First-principles data

| formula | space group | system | theory | average DOS within approximately ±0.4 eV of the Fermi level [states/eV per atom] |
|---|---|---|---|---|
| Al6CuTi7 | P2/m, monoclinic | - | r2SCAN | 0.856 |
| In4S2Se3 | C2/m, monoclinic | Zn substitutional on In (Zn(In)) (next to 3 S and 3 Se), 1 of 12 replaced | r2SCAN+SOC | 0.209 |